Computed values

When the Pd_3 cluster on Mo(110) with a 1/2 ML (2×1) O overlayer in threefold hollows (lowest-energy configuration found, surface reaction allowed) is calculated with DFT-PBEsol (remark: the same calculation in r2SCAN+rVV10 missed its lab check; it reacts with the surface, and a lower structure may well be missing), the E_b = [n E_adatom/slab − E_cluster/slab − (n − 1) E_slab]/n is 0.32 eV, the energy per atom relative to the bulk metal is 0.18 eV and the energy released per atom on forming the adsorbed cluster from free gas-phase atoms (positive if exothermic) is 4.26 eV.
When an O atom (bonded to 3 Ga; 2.69 Å from the defect) at an O vacancy holding one H (charge -1; as H on metal; the missing O was bonded to 3 Ga; nearest metals Ga at 1.6 Å, In at 2.2 Å, Ga at 2.3 Å, Ga at 2.9 Å and Ga at 3.4 Å) in amorphous In-Ga oxide (In:Ga = 1:2) is calculated with DFT-r2SCAN (remark: not checked against measurements; a learned potential made the glass; metals trap two of the electrons, and in HSE06 such forms are almost never as stable as charge +1; without the cell's charged background, about 0.2 eV higher per unit of positive charge; with the core hole its sign may differ), the initial-state oxygen 1s core-electron binding energy minus its mean value in the film without defects is 0.37 eV and the initial-state chemical shift of the O 1s XPS binding energy from the same atom's defect-free value is -0.02 eV.
We ran ωB97X-D3(BJ) on gaseous SiClI(CH3)2 and found that its μ_tot is 2.46 D.
We ran DFT-HSE06 on a Ga vacancy near the interface of SiO2 on the polar faces of Al0.25Ga0.75N (5.8 Å into the Al0.25Ga0.75N from interface 1, the metal face, (0001), of Al0.25Ga0.75N against SiO2, at a site bonded to 4 N) (remark: one site in one model) and found that its total spin moment in charge state 0 is 3 μB, its shortest N···N separation across the vacancy, charge state 0 is 3.46 angstrom and its largest local magnetic moment by Hirshfeld analysis, on N, charge state 0 is 0.73 μB.
We ran DFT-r2SCAN on a freestanding nanowire (growth direction [100], diameter 0.96 nm) of AuAl2 (purple plague) (Fm-3m) (24 atoms per unit cell, composition Al16Au8) and found that its broken-bond fraction of the ideal bulk-truncated structure (bulk bonds ≤ 3.12 Å) is 27 % and its undercoordinated atom fraction (as cut, before relaxation) is 75 %.
When Nb_2 cluster on β-Si3N4(10-10) with 4.5 NH2 and 4.5 NH groups per nm² (prior to any reaction with the substrate) is calculated with DFT-PBEsol (remark: the same calculation in r2SCAN+rVV10 missed its lab check; may include a change of the surface itself; rests on an intact structure that is metastable against reacting with the surface; the flat form isn't level), the E(heaped or upright) − E(flat-lying) is -0.14 eV.
When the O_{i} defect in galena (lead sulfide) (Fm-3m) is calculated with DD-RSH-CAM (remark: a further charge may be stable; a lower state may be missing; this method missed its lab check), the highest thermodynamically stable charge state is 0.00 e and the lowest stable charge state is -2 e.
We ran r2SCAN+rVV10 on In-doped wurtzite Zn0.67Mg0.33O with In on 4.17% of cation sites and charge-compensating vacancies on 2.08% of cation sites (zero pressure, one Zn29Mg16In2O48 SQS) and found that its mean Z*_⊥(Zn), perpendicular to c is 2.02 e, its average cc component of the Born effective charge tensor of Zn is 2.05 e, its mean Z*_⊥(Mg), perpendicular to c is 1.88 e, its average cc component of the Born effective charge tensor of Mg is 1.98 e, its mean Z*_⊥(In), perpendicular to c is 2.83 e and its average cc component of the Born effective charge tensor of In is 3.16 e.
When dissolved Mn in HfB2 (P6/mmm) (rich limits set by the pure elements or spontaneous vacancies, ignoring other compounds) is calculated with DFT-r2SCAN (remark: not checked against measurements; may not be converged with the cell's size; this route is in doubt), the Hf-rich equilibrium activation enthalpy of interstitial diffusion, with its most stable site as the zero of energy is 7.69 eV and the B-rich equilibrium activation enthalpy of interstitial diffusion, with its most stable site as the zero of energy is 10.90 eV.
When a surface Ti atom (bonded to H and 5 N, and to B of the adsorbate; 0.1 Å below the adsorbate-free surface's top heavy atom; one of 2 alike) beside intact adsorbed BH3 on clean (100)-oriented TiN surface (coverage 0.86 × 10¹⁴ cm⁻²) is calculated with r2SCAN ΔSCF on r2SCAN+rVV10 geometries (remark: its lab check passed, but had no case like this), the E_B(Ti 2p3/2) − E_B(substrate Ti 2p3/2) is 0.10 eV, the initial-state contribution to the substrate-referenced titanium 2p3/2 binding-energy shift is 0.18 eV and the Ti 2p3/2 final-state shift vs. the substrate line is -0.08 eV.
We ran binary-encounter-Bethe (BEB) theory on G0W0 levels//ωB97X-D3(BJ) on gaseous Hf(NMe2)3(OAc) (name: (acetato)tris(dimethylamido)hafnium) (remark: not checked against measurements) and found that its total EI cross section (8 eV) is 0.0408 Å², its total EI cross section (10 eV) is 1.09 Å², its total EI cross section (12 eV) is 2.53 Å², its total EI cross section (15 eV) is 6.14 Å², its total EI cross section (20 eV) is 14.6 Å² and its total EI cross section (30 eV) is 26.8 Å².
When C (carbon) (P63/mmc) (layered graphitic form, fully relaxed shear deformation on the (10-10)[-12-10] slip system) is calculated with r2SCAN+rVV10 (remark: past the first instability in r2SCAN+rVV10), the relative volume change at 35% shear strain is 1.5 % and the relative volume change at 38.5% shear strain is 2.3 %.